DFT results

1. ZnInGaO4 (R3m), W on Zn's site, ordered model, charge +4: GGA-PBEsol (remark: its small supercell probably lowers the symmetry) smallest eigenvalue of the on-site force-constant matrix of W 44.1 eV/Å², W self-force constant in the principal direction of intermediate stiffness 61.1 eV/Å², on-site IFC of W (stiffest axis) 61.2 eV/Å²